{"formula": "La₂Pt₇Al₁₂", "sg": "P6̄, no. 174", "xc": "DFT-r2SCAN", "reflection dip wavelength λ_dip [nm]": 440, "reflectance at the dip [%]": 45}
{"formula": "dysprosium iodate", "sg": "P2₁/c, no. 14", "xc": "DFT-HSE06", "remark": "4f levels left out", "calculated smallest direct gap [eV]": 5.09, "calculated electronic band gap E_g with SOC included [eV]": 4.97, "calculated lowest direct energy gap with spin–orbit effects [eV]": 5.00}